Simulation summary

Formula & Case & Method & Remark & net number of Ir atoms deposited per unit area per cycle at 400 °C [atoms/nm²] \\
\hline
thermal atomic layer deposition of Ir by sequential exposure of Ir(111) to (η⁵-C₅H₄Et)Ir(η⁴-1,3-C₆H₈) and NH$_{3}$ & doses: 10 Pa for 2 s then 100 Pa for 10 s, with 5 s purges, chd: 1,3-cyclohexadiene & a mean-field microkinetic model on rev-vdW-DF2 (worse than guessing on published processes) & this model missed its lab check; the model has no sink for the precursor's carbon, so any that stays limits growth; self-limited growth & 1.5 \\